Simulation summary

Calculations on a (110) slab of EuB$_{6}$ (europium boride) [Pm-3m] (8.8 Å film) with r2SCAN+rVV10 (remark: doubtful) yield a density of states within about 0.2 eV of the Fermi level of 0.394 states/eV per atom and a spin polarisation near the Fermi level of 55.24 %.
Calculations on a (11-20) slab of TiTaC$_{2}$ (titanium tantalum carbide) [R-3m] (7.7 Å film) with PBEsol yield a density of states within about 0.2 eV of the Fermi level of 0.362 states/eV per atom.
Calculations on a freestanding sheet of TaNbS$_{2}$Se$_{2}$ [C2/m] (2 layers) with LDA yield a density of states within about 0.2 eV of the Fermi level of 0.519 states/eV per atom.
With r2SCAN, we obtain for a (100) slab of TiMo intermetallic [Cmmm] (9.5 Å film) a density of states within about 0.2 eV of the Fermi level of 1.282 states/eV per atom.